Calculated properties

## Mg2MnPuO6 in R3
HSE06 results
theoretical E_gap: 2.53 eV